1. AuPtSi4Sr2Zn2 (space group C222): vdW-DF volume 20.3 Å³ per atom
2. AuPt7 (space group Fm-3m): PBEsol density of states within about 0.2 eV of the Fermi level 1.437 states/eV per atom, shear modulus (Hill average) 65.25 GPa, Young's modulus (Hill average) 181.3 GPa, elastic constant C11 326.3 GPa, elastic constant C12 245.6 GPa, elastic constant C44 90.02 GPa
3. Zr4PdAg (space group Cmmm): PBEsol elastic Debye temperature 287.3 K
4. La2Ga2O2Se3S (space group Pmc21): PBEsol (remark: without LO-TO splitting) highest zone-center phonon 657 cm⁻¹
5. MgPb2Se3 (space group P-3m1): PBEsol (remark: without LO-TO splitting) highest zone-center phonon 226 cm⁻¹
6. Ti2Zn3Zr (space group P4/mmm), in the unit cell of Ti2NbZn3: r2SCAN+SOC density of states within about 0.2 eV of the Fermi level 0.859 states/eV per atom
7. C2Er2LaN (space group P-3m1): HSE06 density of states within about 0.2 eV of the Fermi level 0.350 states/eV per atom, spin polarisation near the Fermi level -96.99 %, largest spin moment on one atom 3.030 μB
8. AlHRbSb (space group R3m): PBEsol formation energy -0.33 eV per atom
9. Rb2TaNbO6 (space group Cm), on the lattice of K2TaNbO6: HSE06 calculated smallest direct gap 3.534 eV
10. AlMn3Sn2 (space group Cmmm): PBEsol+DMFT (remark: not the ground state) largest lasting moment of a d shell in the paramagnet 3.315 μB, largest instantaneous moment of a d shell 3.499 μB
11. Mg2CdZnTe4 (space group Pmm2): PBEsol hole mass (harmonic mean over directions) 0.318 m_e, shear modulus (Hill average) 14.29 GPa, Young's modulus (Hill average) 38.35 GPa, Poisson's ratio (Hill average) 0.341, longitudinal speed of sound in a polycrystal 3.530 km/s
12. AsBi4P (space group Cm): rVV10 (remark: doubtful: the cell and its end members may not have kept one structure) energy of mixing from AsP5 and AsBi5 in the Cm structure 32.80 meV/atom